DFT results

Within PBE0-D3(BJ), the gas-phase reaction Si(NMe2)4 + HF → SiF(NMe2)3 + HNMe2 (remark: not checked against measurements; the barrier from the reactants' complex may be much higher) is found to have a ΔH‡ (298 K), one step, relative to separated reactants of 33.3 kJ mol⁻¹ and a S(TS) − ΣS(separated reactants) at 298 K and 1 bar, one step of -152 J/(mol K). the gas-phase reaction Ti(iPr)(NMe2)3 → TiH(NMe2)3 + propene was studied in PBE0-D3(BJ) (remark: not checked against measurements), where its single-step enthalpy barrier at 298 K equals 147.2 kJ mol⁻¹ and its one-step activation entropy at 298 K and 1 bar equals -14 J/(mol K).